1. lutetium selenide Lu2Se (#194), non-spin-polarized: r2SCAN ΔH_f -1.1 eV per atom
2. indium titanium nitride InTi4N3 (#194): r2SCAN ΔH_f -1.6 eV per atom
3. HgSnSbAs (Cc): r2SCAN+rVV10 ΔH_f 0.0 eV per atom
4. Ag2MgGeS4 (#82): r2SCAN ΔH_f -0.7 eV per atom
5. Fe2P-type Pt2Ge (P-62m), no spin: r2SCAN ΔH_f -0.4 eV per atom
6. intermetallic Ti2CoNi (#123): r2SCAN ΔH_f -0.4 eV per atom
7. strontium titanium oxide Sr3TiO5 (#130): r2SCANh ΔH_f -3.2 eV per atom
8. nickel bismuth sulfide Ni2BiS (#51): r2SCAN ΔH_f -0.2 eV per atom
9. strontium gallium arsenide SrGaAs (#62): r2SCAN ΔH_f -1.0 eV per atom
10. Sr4Ga6O12Se (I-43m): r2SCAN ΔH_f -2.4 eV per atom
11. palladium niobium oxide PdNb2O6 (#15): r2SCAN+U+rVV10 ΔH_f -2.2 eV per atom
12. BaZn2Si2O7 (#63): r2SCAN+rVV10 ΔH_f -2.7 eV per atom
13. ZrRhSi2 (Pnma): r2SCAN ΔH_f -0.9 eV per atom
14. gadolinium cobalt aluminum oxide Gd8CoAl7O24 (#2): r2SCAN ΔH_f -3.4 eV per atom
15. calcium yttrium titanium oxide CaY3Ti4O12 (#6): r2SCAN ΔH_f -3.5 eV per atom
16. CdZn31O16Se16 (#5): r2SCANh ΔH_f -1.2 eV per atom